Calculated properties

Task: estimate the detailed balance with unit sticking on optB88-vdW//rev-vdW-DF2 result for CH4 adsorbed on Ir(111) (remark: the same calculation in rev-vdW-DF2 missed its lab check on binding energies).
Answer: log10 of the desorption rate constant in s⁻¹ (200 °C) 11.0, log10 of the desorption rate constant in s⁻¹ (300 °C) 11.1 and log10 of the desorption rate constant in s⁻¹ (400 °C) 11.2

Task: estimate the detailed balance with unit sticking on r²SCAN+rVV10//rev-vdW-DF2 result for Al/Ir-terminated IrAl(110) with adsorbed IrF4 (remark: the same calculation in rev-vdW-DF2 missed its lab check on binding energies).
Answer: log10 of the desorption rate constant in s⁻¹ (200 °C) -35.4, log10 of the desorption rate constant in s⁻¹ (300 °C) -26.1 and log10 of the desorption rate constant in s⁻¹ (400 °C) -19.6

Q: What does detailed balance with unit sticking on optB88-vdW//rev-vdW-DF2 give for Al(CH3CH(CH2)CH3)2(EtCp) adsorbed on Al-terminated RuAl(100) (remark: the same calculation in rev-vdW-DF2 missed its lab check on binding energies)?
A: The log10 of the desorption rate constant in s⁻¹ (200 °C) is -2.7, the log10 of the desorption rate constant in s⁻¹ (300 °C) is 1.3 and the log10 of the desorption rate constant in s⁻¹ (400 °C) is 4.0.

Task: estimate the detailed balance with unit sticking on rev-vdW-DF2 result for cyclo-[CH2CH2CH2CHCH] on Si-terminated Mo3Si(110) (remark: this method missed its lab check on binding energies).
Answer: log10 of the desorption rate constant in s⁻¹ (200 °C) 9.3, log10 of the desorption rate constant in s⁻¹ (300 °C) 10.8 and log10 of the desorption rate constant in s⁻¹ (400 °C) 11.8

Q: What does detailed balance with unit sticking on rev-vdW-DF2 give for H2O adsorbed on the (110) facet of Al3Ti with Al as the terminating layer (remark: this method missed its lab check on binding energies)?
A: The log10 of the desorption rate constant in s⁻¹ (200 °C) is 10.2, the log10 of the desorption rate constant in s⁻¹ (300 °C) is 11.0 and the log10 of the desorption rate constant in s⁻¹ (400 °C) is 11.5.

Q: What does detailed balance with unit sticking on r²SCAN+rVV10//rev-vdW-DF2 give for Al/Rh-terminated RhAl(110) with adsorbed AlH(CH3)2 (remark: the same calculation in rev-vdW-DF2 missed its lab check on binding energies; a bond is so stretched that an adsorbate may be little more than its pieces)?
A: The log10 of the desorption rate constant in s⁻¹ (200 °C) is -11.4, the log10 of the desorption rate constant in s⁻¹ (300 °C) is -6.5 and the log10 of the desorption rate constant in s⁻¹ (400 °C) is -3.1.

Task: estimate the detailed balance with unit sticking on rev-vdW-DF2 result for adsorbed SiI3OCH(CH3)2 on Si–Ti-terminated C54-TiSi2(131) (lattice constants ordered a < b < c) (remark: this method missed its lab check on binding energies; an adsorbate has partly split; some starts fell apart, so it may be short-lived).
Answer: log10 of the desorption rate constant in s⁻¹ (200 °C) -12.3, log10 of the desorption rate constant in s⁻¹ (300 °C) -7.0 and log10 of the desorption rate constant in s⁻¹ (400 °C) -3.3

Task: estimate the detailed balance with unit sticking on optB88-vdW//rev-vdW-DF2 result for RhCl(PF3)2 adsorbed on Rh(111) (remark: the same calculation in rev-vdW-DF2 missed its lab check on binding energies).
Answer: log10 of the desorption rate constant in s⁻¹ (200 °C) -17.1, log10 of the desorption rate constant in s⁻¹ (300 °C) -11.0 and log10 of the desorption rate constant in s⁻¹ (400 °C) -6.7

Task: estimate the detailed balance with unit sticking on rev-vdW-DF2 result for CH3NH2 on Mo(110) (remark: this method missed its lab check on binding energies).
Answer: log10 of the desorption rate constant in s⁻¹ (200 °C) 3.5, log10 of the desorption rate constant in s⁻¹ (300 °C) 5.7 and log10 of the desorption rate constant in s⁻¹ (400 °C) 7.2

Task: estimate the detailed balance with unit sticking on rev-vdW-DF2 result for Co/Si-terminated CoSi(100) with adsorbed SiI2 (remark: this method missed its lab check on binding energies; some starts fell apart, so it may be short-lived).
Answer: log10 of the desorption rate constant in s⁻¹ (200 °C) -20.0, log10 of the desorption rate constant in s⁻¹ (300 °C) -13.5 and log10 of the desorption rate constant in s⁻¹ (400 °C) -9.0

Q: What does detailed balance with unit sticking on optB88-vdW//rev-vdW-DF2 give for HCHO adsorbed on Al-terminated Al3Ta(110) (remark: the same calculation in rev-vdW-DF2 missed its lab check on binding energies)?
A: The log10 of the desorption rate constant in s⁻¹ (200 °C) is 0.6, the log10 of the desorption rate constant in s⁻¹ (300 °C) is 3.5 and the log10 of the desorption rate constant in s⁻¹ (400 °C) is 5.5.

Q: What does detailed balance with unit sticking on optB88-vdW//rev-vdW-DF2 give for MoO2I* on the Si-terminated hexagonal MoSi2(10-11) surface (remark: the same calculation in rev-vdW-DF2 missed its lab check on binding energies)?
A: The log10 of the desorption rate constant in s⁻¹ (200 °C) is -32.4, the log10 of the desorption rate constant in s⁻¹ (300 °C) is -23.4 and the log10 of the desorption rate constant in s⁻¹ (400 °C) is -17.1.

Q: What does detailed balance with unit sticking on rev-vdW-DF2 give for Ni/Si-terminated NiSi(111) with adsorbed CH3CHCHN(CH3)CH3 (remark: this method missed its lab check on binding energies)?
A: The log10 of the desorption rate constant in s⁻¹ (200 °C) is -0.9, the log10 of the desorption rate constant in s⁻¹ (300 °C) is 2.7 and the log10 of the desorption rate constant in s⁻¹ (400 °C) is 5.2.

Q: What does detailed balance with unit sticking on r²SCAN+rVV10//rev-vdW-DF2 give for CH2CHOH adsorbed on W(110) (remark: the same calculation in rev-vdW-DF2 missed its lab check on binding energies)?
A: The log10 of the desorption rate constant in s⁻¹ (200 °C) is -6.8, the log10 of the desorption rate constant in s⁻¹ (300 °C) is -2.5 and the log10 of the desorption rate constant in s⁻¹ (400 °C) is 0.6.

Task: estimate the detailed balance with unit sticking on RPBE//rev-vdW-DF2 result for Al/Co-terminated CoAl(110) with adsorbed HCN (remark: the same calculation in rev-vdW-DF2 missed its lab check on binding energies).
Answer: log10 of the desorption rate constant in s⁻¹ (200 °C) 1.9, log10 of the desorption rate constant in s⁻¹ (300 °C) 4.6 and log10 of the desorption rate constant in s⁻¹ (400 °C) 6.4

Task: estimate the detailed balance with unit sticking on optB88-vdW//rev-vdW-DF2 result for Zn adatom on Cu(111) (remark: the same calculation in rev-vdW-DF2 missed its lab check on binding energies).
Answer: log10 of the desorption rate constant in s⁻¹ (200 °C) 2.6, log10 of the desorption rate constant in s⁻¹ (300 °C) 4.5 and log10 of the desorption rate constant in s⁻¹ (400 °C) 5.9

Q: What does detailed balance with unit sticking on r²SCAN+rVV10//rev-vdW-DF2 give for Al/Sc-terminated Al3Sc(111) with adsorbed AlHI2 (remark: the same calculation in rev-vdW-DF2 missed its lab check on binding energies; some starts fell apart, so it may be short-lived)?
A: The log10 of the desorption rate constant in s⁻¹ (200 °C) is -6.9, the log10 of the desorption rate constant in s⁻¹ (300 °C) is -2.8 and the log10 of the desorption rate constant in s⁻¹ (400 °C) is 0.0.

Q: What does detailed balance with unit sticking on optB88-vdW//rev-vdW-DF2 give for adsorbed Al(CH3)ClI on the Al-terminated γ-TiAl(110) surface (remark: the same calculation in rev-vdW-DF2 missed its lab check on binding energies; some starts fell apart, so it may be short-lived)?
A: The log10 of the desorption rate constant in s⁻¹ (200 °C) is -1.0, the log10 of the desorption rate constant in s⁻¹ (300 °C) is 2.2 and the log10 of the desorption rate constant in s⁻¹ (400 °C) is 4.4.

Task: estimate the detailed balance with unit sticking on rev-vdW-DF2 result for CH3NCH2 adsorbed on Si-terminated PtSi(011) (axes b < a < c) (remark: this method missed its lab check on binding energies).
Answer: log10 of the desorption rate constant in s⁻¹ (200 °C) -2.6, log10 of the desorption rate constant in s⁻¹ (300 °C) 0.8 and log10 of the desorption rate constant in s⁻¹ (400 °C) 3.2

Task: estimate the detailed balance with unit sticking on rev-vdW-DF2 result for CH3C(CH2)CH3/ε-TaN(10-11) (N-terminated surface) (remark: this method missed its lab check on binding energies).
Answer: log10 of the desorption rate constant in s⁻¹ (200 °C) -2.0, log10 of the desorption rate constant in s⁻¹ (300 °C) 1.5 and log10 of the desorption rate constant in s⁻¹ (400 °C) 3.9

Q: What does detailed balance with unit sticking on rev-vdW-DF2 give for CH3C(CH3)C(CH3)CH3 on Ru(10-11) (remark: this method missed its lab check on binding energies)?
A: The log10 of the desorption rate constant in s⁻¹ (200 °C) is 2.8, the log10 of the desorption rate constant in s⁻¹ (300 °C) is 5.6 and the log10 of the desorption rate constant in s⁻¹ (400 °C) is 7.5.

Q: What does detailed balance with unit sticking on r²SCAN+rVV10//rev-vdW-DF2 give for surface-bound MoOCl2 on (001)-oriented, Mo/N-terminated beta-phase Mo2N (remark: the same calculation in rev-vdW-DF2 missed its lab check on binding energies; some starts fell apart, so it may be short-lived)?
A: The log10 of the desorption rate constant in s⁻¹ (200 °C) is -35.4, the log10 of the desorption rate constant in s⁻¹ (300 °C) is -26.0 and the log10 of the desorption rate constant in s⁻¹ (400 °C) is -19.3.

Task: estimate the detailed balance with unit sticking on rev-vdW-DF2 result for CH3C(NH)NH2 adsorbed on Co(0001) (remark: this method missed its lab check on binding energies).
Answer: log10 of the desorption rate constant in s⁻¹ (200 °C) 3.1, log10 of the desorption rate constant in s⁻¹ (300 °C) 5.8 and log10 of the desorption rate constant in s⁻¹ (400 °C) 7.7

Task: estimate the detailed balance with unit sticking on rev-vdW-DF2 result for SiBr4 adsorbed on the (10-12) facet of TaSi2 with Si as the terminating layer (remark: this method missed its lab check on binding energies).
Answer: log10 of the desorption rate constant in s⁻¹ (200 °C) 11.7, log10 of the desorption rate constant in s⁻¹ (300 °C) 12.5 and log10 of the desorption rate constant in s⁻¹ (400 °C) 13.0

Q: What does detailed balance with unit sticking on optB88-vdW//rev-vdW-DF2 give for CH3C(CH2)NCCH2 adsorbed on the (111) facet of CoSi2 with Si as the terminating layer (remark: the same calculation in rev-vdW-DF2 missed its lab check on binding energies)?
A: The log10 of the desorption rate constant in s⁻¹ (200 °C) is -4.4, the log10 of the desorption rate constant in s⁻¹ (300 °C) is -0.3 and the log10 of the desorption rate constant in s⁻¹ (400 °C) is 2.6.

Task: estimate the detailed balance with unit sticking on r²SCAN+rVV10//rev-vdW-DF2 result for N/Ti-terminated TiN(100) with adsorbed (CH3)2NNH2 (remark: the same calculation in rev-vdW-DF2 missed its lab check on binding energies).
Answer: log10 of the desorption rate constant in s⁻¹ (200 °C) 4.9, log10 of the desorption rate constant in s⁻¹ (300 °C) 7.1 and log10 of the desorption rate constant in s⁻¹ (400 °C) 8.6

Q: What does detailed balance with unit sticking on RPBE//rev-vdW-DF2 give for Cu(dmap)2 adsorbed on Al-terminated θ-CuAl2(001) (dmap: 1-dimethylamino-2-propoxide) (remark: the same calculation in rev-vdW-DF2 missed its lab check on binding energies)?
A: The log10 of the desorption rate constant in s⁻¹ (200 °C) is -8.6, the log10 of the desorption rate constant in s⁻¹ (300 °C) is -3.8 and the log10 of the desorption rate constant in s⁻¹ (400 °C) is -0.5.